First-principles data

[r2SCAN+rVV10] RbScSe2 (R-3m): density = 4.42 g/cm³, energy above competing phases = -80 meV/atom, cohesive energy = 4.48 eV/atom
[r2SCAN meta-GGA] K2CN2 (P21): density = 2.03 g/cm³, energy above competing phases = 26 meV/atom, cohesive energy = 4.35 eV/atom
[r2SCAN+rVV10] BiThSe (bismuth thorium selenide) (P4/nmm): density = 10.32 g/cm³, energy above competing phases = 63 meV/atom, cohesive energy = 5.17 eV/atom, states at Fermi level = 0.44 per eV per atom
[optB86b-vdW] InAlP2Se8 (P222): density = 3.94 g/cm³
[rev-vdW-DF2] AsBrCl4 (P-43m): density = 2.40 g/cm³, energy above competing phases = 113 meV/atom
[r2SCAN meta-GGA] Sr2Be2AsP3 (Imm2): density = 3.85 g/cm³, energy above competing phases = 42 meV/atom, cohesive energy = 3.87 eV/atom
[DFT-LDA] RaHCl (P4/nmm): density = 6.22 g/cm³
[r2SCAN+rVV10] RbGeI3 (Pna21): density = 4.40 g/cm³, energy above competing phases = 9 meV/atom, cohesive energy = 2.73 eV/atom